compound & symmetry & method & magnetic moment per atom [μB/atom] \\
\hline
AgCoPO$_{4}$ & I-4 & r²SCAN+U & 0.00 \\
TiMnGa$_{4}$ & P4/mmm & r²SCAN & 0.00 \\
V$_{2}$MoSe$_{4}$S$_{2}$ & P3m1 & r²SCAN+rVV10 & 0.00 \\
UFeSi & Pnma & r²SCAN & 0.18 \\
Ba2AcUO6 & P21/c & r²SCAN+U & 0.10 \\
Mg3MnCo8 & R3m & r²SCAN & 1.44 \\
Rb$_{2}$NiPd$_{3}$F$_{12}$ & C2 & r²SCAN+U & 0.00 \\
K$_{2}$LiCu$_{2}$Cl$_{6}$ & C2/m & r²SCAN+rVV10 & 0.09 \\
YFeBN & P4/nmm & r²SCAN & 0.00 \\
NbFe$_{4}$Ga & F-43m & r²SCAN & 1.30 \\
NbNiAl & Amm2 & r²SCAN & 0.22 \\
Ti$_{3}$FeIr$_{2}$GaAl$_{2}$ & Amm2 & r²SCAN & 0.21 \\
ScMnIn5 & P4/mmm & r²SCAN & 0.00 \\
Mn$_{4}$(PO$_{4}$)$_{3}$ & Cc & r²SCAN+U & 0.74 \\
Y$_{6}$Si$_{2}$C & P2$_{1}$/c & r²SCAN & 0.37 \\
TaMoSe$_{2}$S$_{2}$ & P-6m2 & r²SCAN+rVV10 & 0.09 \\